{"formula": "Mo8Zn", "sg": "I4/mmm", "xc": "PET-OMat-S (machine-learned potential)", "ΔEf [eV per atom]": 0.07}
{"formula": "AsB3N2", "sg": "R32", "case": "-0.75% biaxial strain in the (0001) plane", "xc": "r2SCAN+rVV10", "cell volume per atom [A^3/atom]": 13.1}